formula  space group  system  method  result
Ca4Cr3VO16  C222  -  r2SCAN+U  atomic volume 13.8 A^3/atom
NbTe (niobium monotelluride)  P6₃/m  -  r2SCAN  enthalpy of formation -0.31 eV/atom
TiCoGa4Ge  P4/mmm  -  r2SCAN  atomic volume 15.2 A^3/atom
Hf3Sn2O8  P21/c  -  r2SCAN  shear elastic modulus 53 GPa; elastic modulus (E) 128 GPa
Ge₂N₈SiTiZn₄  P2  -  r2SCAN  atomic volume 11.2 A^3/atom
FeHgPt₂  P4/mmm  elements: metals  r2SCAN  lowest energy change on exchanging the positions of two dissimilar atoms 0.99 eV
ordered Hf₁.₅Zr₁.₅Mo₂N₃S₄Br₂F  P1  -  r2SCAN  mass per unit volume 5.39 g/cm3; signed distance to the hull of all other phases (positive above) 28 meV atom⁻¹; E_coh per atom 5.63 eV/atom
ordered Hg₀.₂₅Zn₀.₇₅S  P-43m  -  r2SCAN+rVV10  magnetic moment per atom 0.00 μB/atom
Bi₂CaO₄  I4/mmm  -  HSE06  computed Eg^dir 1.89 eV
Ga₃MnO₆  P-1  -  r2SCAN  atomic volume 10.7 A^3/atom
Ta2ReB2  Pmmn  -  PBEsol  shear elastic modulus 206 GPa; elastic modulus (E) 510 GPa
CuLa₃O  Cmcm  -  r2SCAN  crystal elongation from the Wulff construction 1.01; Wulff shape flatness 1.17; relative area of the most exposed facet family in the Wulff construction 21 %; Wulff-averaged surface energy 0.77 J/m^2; formation energy E_f of 5 nm NPs -1.097 eV/atom; ECS sphericity 0.94